Calculated properties

Formula  Symmetry  System  Theory  Remark  Result
Sc5C3As  Pbam  -  r2SCAN  -  calculated band gap E_g 0.00 eV
Ta3AgSi  Cm  -  r2SCAN  -  ΔH_f -0.28 eV/atom
NiN2O2F4  C2/m  -  r²SCAN+rVV10  -  ΔH_f -1.10 eV/atom
Ge5OSe4  P-3  -  r²SCAN+rVV10  -  V/N 22.4 Å³ per atom
AgHg2AlSe4 (0 0 1) surface  I-42m  -  r²SCAN+rVV10  -  ionisation energy 5.61 eV
CuTi2MoO6  P-1  -  r²SCAN+U  -  ρ_calc 4.85 g/cm³; signed distance to the hull of all other phases (positive above) 251 meV per atom; DOS at E_F 0.11 per eV per atom
Nb4VN6  P-31m  double counting: following, bands: r2scan, kelvin: 600  r²SCAN+DMFT at 600 K, paramagnetic  -  paramagnetic DMFT band gap 0.0 eV
BiAlSe2F4  P1  -  r²SCAN+rVV10  -  ΔH_f -2.41 eV/atom
Li2AgF6  C2/m  -  r2SCAN  -  shear elastic modulus 33 GPa; Young's modulus E 82 GPa
cesium dibromoiodide  Pnma  -  r²SCAN+rVV10  -  shear elastic modulus 5 GPa; Young's modulus E 14 GPa
zinc orthoborate  R-3c  -  r2SCAN  -  incompressibility 116 GPa
RbLaReTcO6  C2/m  -  HSE06  -  maximum atomic magnetic moment μ_max 1.48 μB; μ_0M 0.00 T; energy gain of the FM state over the most stable alternative spin configuration -389 meV per magnetic atom
BaTa5Ni3  Cmme  -  r2SCAN  the magnetic order is undecided  magnetic moment 0.05 μB/atom
HfWO5  P-1  -  PET-MAD, harmonic, on a structure that the potential relaxed and DFT didn't  -  wavenumber of the lowest-lying q = 0 optical phonon computed with an ML potential (negative for an unstable mode) 21 1/cm; maximum phonon frequency at Γ from a machine-learned interatomic potential (no NAC) 1018 1/cm; lowest vibrational wavenumber among modes that double the unit cell (machine-learned force field, negative when imaginary) 10 1/cm; largest imaginary phonon frequency from a machine-learning potential (given as negative, 0 if none) 0 1/cm; highest phonon frequency from a machine-learned interatomic potential 1034 1/cm; mean phonon frequency ⟨ω⟩ (MLIP) 374 1/cm
CsRbKAuPb3Sn (0 0 1) surface  Pc  -  r²SCAN+rVV10  -  surface energy σ 0.35 J/m^2
Rh2WO6 (1 0 0) surface  P42/mnm  -  r²SCAN+rVV10  -  work function Φ 6.00 eV